1. AlBN2 [C2/m]: rVV10 formation energy per atom -0.91 eV atom⁻¹
2. Tl4Ga4SSe7 [P3m1]: PBEsol+D3(BJ) (remark: doubtful: it includes the strain energy of another functional's geometry) formation energy per atom -0.29 eV atom⁻¹
3. Zr3O [R-3c]: PW91 (remark: doubtful: it includes the strain energy of another functional's geometry) formation energy per atom -1.45 eV atom⁻¹
4. InBGe [P63/mmc]: DFT-PBEsol formation energy per atom 0.44 eV atom⁻¹
5. TiO2-II [Pbcn]: DFT-PBE formation energy per atom -3.03 eV atom⁻¹ [experiment: TiO2 (phase not stated): formation enthalpy -939.7 kJ/mol (298.15 K)]
6. YCdInO4 [R3m]: DFT-PBEsol formation energy per atom -2.03 eV atom⁻¹
7. Ag2PbSnS4 [C2/m]: PET-OMat-S (machine-learned potential) formation energy per atom -0.25 eV atom⁻¹
8. B3AlN2As2 [P3m1]: DFT-PBE formation energy per atom -0.25 eV atom⁻¹
9. Zr4Sb5P3 [Pm]: DFT (LDA) formation energy per atom -0.69 eV atom⁻¹
10. Nb2CN [Imm2]: DFT-PBE formation energy per atom -0.73 eV atom⁻¹
11. Ba2YV3O8 [Cmmm]: PBE+U formation energy per atom -2.94 eV atom⁻¹
12. BaSrHf2O6 [Imm2]: DFT-PBE formation energy per atom -3.38 eV atom⁻¹
13. GaS [R3m]: PET-OMAD-S (machine-learned potential) (remark: doubtful: it includes the strain energy of another functional's geometry) formation energy per atom -0.66 eV atom⁻¹ [experiment: GaS (P63/mmc): formation enthalpy -209.2 kJ/mol (298 K)]
14. VSnS3Se [P3m1]: PBE+D3(BJ) formation energy per atom -0.62 eV atom⁻¹
15. Hf3Zr3CN5 [P2/m]: PET-MAD-S 1.6 (machine-learned potential) formation energy per atom -1.85 eV atom⁻¹
16. CoNi2Cu [P3m1]: DFT (LDA) (remark: doubtful: it includes the strain energy of another functional's geometry) formation energy per atom 0.06 eV atom⁻¹
17. InGa2AlSb4 [Pmm2]: DFT (LDA) formation energy per atom -0.12 eV atom⁻¹
18. Al3P2As [Cm]: DFT-PBEsol formation energy per atom -0.52 eV atom⁻¹
19. Y2Sc2InN5 [R3m]: DFT (r2SCAN) (remark: doubtful: it includes the strain energy of another functional's geometry) formation energy per atom -1.64 eV atom⁻¹
20. HfZrN2 [P-3m1], 12% unlike-species pairs, P-3m1 ordering: MS2 (remark: doubtful: it includes the strain energy of another functional's geometry) formation energy per atom -1.83 eV atom⁻¹
21. HfZr2N3 [Cmcm]: PET-OMAD-S (machine-learned potential) formation energy per atom -1.97 eV atom⁻¹
22. Co2NiAl6 [P-3m1]: DFT-PBE formation energy per atom -0.35 eV atom⁻¹
23. Bi3SbTe6, nanosheet: r2SCAN+SOC (remark: doubtful: it includes the strain energy of another functional's geometry) formation energy per atom -0.14 eV atom⁻¹
24. Ba3Eu2Hg5Sn [P-6m2]: PBE+U formation energy per atom -0.42 eV atom⁻¹
25. RuO2 [I41/amd]: DFT-PBE formation energy per atom -0.87 eV atom⁻¹ [experiment: RuO2 (tetragonal, P42/mnm): formation enthalpy -1.054 eV/atom (298 K)]
26. AgCu2Al [R3m]: PET-OMat-S (machine-learned potential) formation energy per atom -0.08 eV atom⁻¹
27. ScInAl2O6 [P-3m1]: DFT-PBE (remark: doubtful: it includes the strain energy of another functional's geometry) formation energy per atom -2.72 eV atom⁻¹
28. GaAlAsSb [P3m1]: PET-OMAD-S (machine-learned potential) formation energy per atom -0.23 eV atom⁻¹
29. Sn4Ge9Si3 [P3m1]: DFT (LDA) (remark: doubtful: it includes the strain energy of another functional's geometry) formation energy per atom 0.08 eV atom⁻¹
30. Ni2SeTe [P-3m1]: PET-OMat-S (machine-learned potential) formation energy per atom -0.19 eV atom⁻¹
31. ZrNbCN [P4mm], P4mm order with 17% unlike pairs: optB88-vdW (remark: doubtful: it includes the strain energy of another functional's geometry) formation energy per atom -1.20 eV atom⁻¹
32. HfGe2SiO8 [Pmmm]: SevenNet-0 (machine-learned potential) formation energy per atom -2.25 eV atom⁻¹